Calculated properties

Task: estimate the OFR2 result for Bi replacing Nb in NbB2 (niobium diboride) [P-3m1, no. 164] (site fraction 1/18) (remark: doubtful: it includes the strain energy of another functional's geometry).
Answer: substitution energy 8.2 eV

Q: What does r2SCAN give for a neutral C-on-S antisite (site 2 of 2) in Y8CSe3S4 [R-3m] (32-atom cell)?
A: The density of states within about 0.4 eV of the Fermi level is 0.308 states/eV per atom.

Q: What does HSE06 give for SrMgIrGe2 [I-4m2]?
A: The density of states within about 0.4 eV of the Fermi level is 0.460 states/eV per atom.

Task: estimate the r2SCAN result for Fe replacing Al (next to 8 Al, 2 Nb and 2 Ta) in TaNbMoAl9 [Fmm2, no. 42] (site fraction 1/27).
Answer: density of states within about 0.4 eV of the Fermi level 0.209 states/eV per atom, spin polarisation near the Fermi level -34.09 %, net spin moment of the cell 2.684 μB and largest spin moment on one atom 2.554 μB

Q: What does r2SCAN give for the (11-20) surface of Zr2GaC [R-3m] (9.9 Å film)?
A: The mean distance to the nearest neighbour is 2.384 Å, the distance between the film's outermost nuclei is 8.217 Å and the shortest distance between two atoms is 2.169 Å.

Q: What does r2SCAN give for BaSrCa2Cu [P2/m, no. 10]?
A: The density of states within about 0.4 eV of the Fermi level is 0.960 states/eV per atom.

Q: What does SG4 give for BaTeS3(001) [Pnma, no. 62] (5.5-Å-thick slab)?
A: The ionization energy is 4.7 eV.

Task: estimate the HSE06 result for the (110) surface of YScAuAg [P4mm] (4.9 Å film).
Answer: density of states within about 0.2 eV of the Fermi level 0.573 states/eV per atom

Q: What does revTPSS give for Cd2OTe [I-42d]?
A: The density of states within about 0.4 eV of the Fermi level is 0.212 states/eV per atom.

Q: What does SevenNet-0+D3(BJ) (machine-learned potential) give for RhSeI [P21/m, no. 11] (remark: doubtful: it relaxed to a cell whose proportions differ from the given one's by over 8%; without LO-TO splitting)?
A: The highest zone-center phonon is 208 cm⁻¹.

Q: What does HSE06 give for a neutral missing Sc atom in Sc3InS [Pm-3m, no. 221] (pure-element reservoirs, 40-atom supercell) (remark: doubtful: it includes the strain energy of another functional's geometry)?
A: The formation energy is 0.9 eV.

Q: What does r2SCAN give for a neutral Sc vacancy (next to 4 Ag, 1 Al, 3 In and 6 Sc) in Sc4Ag2InAl [R-3m] (32-atom cell)?
A: The mean outward shift of the defect site's first shell of neighbours is -0.100 Å and the largest shift of a host atom is 0.364 Å.

Q: What does r2SCAN+SOC give for a neutral missing Ir atom in La4IrPdTe2 [P2/m, no. 10] (pure-element reservoirs, 32-atom supercell) (remark: doubtful: it includes the strain energy of another functional's geometry)?
A: The formation energy is 1.9 eV.

Q: What does PET-OMat-S (machine-learned potential) give for LaCuAu2 [Cmcm, no. 63]?
A: The shear modulus (Hill average) is 23.46 GPa, the Young's modulus (Hill average) is 64.05 GPa, the highest zone-centre vibration of the computed cell is 153.7 cm⁻¹, the energy of mixing from LaAu3 and LaCu3 in the P63/mmc structure is -29.93 meV/atom, the Poisson's ratio (Hill average) is 0.365 and the longitudinal speed of sound in a polycrystal is 3.116 km/s.

Q: What does r2SCAN give for In substituting for Al in ZrNb2Al [P4/mmm] (1 in 8)?
A: The substitution energy is 0.4 eV.

Q: What does PBEsol give for Cl replacing S (next to 1 Sn and 2 Ti) in a sheet of Hf2Ti2SnS10 (site fraction 1/30)?
A: The work function is 5.6 eV.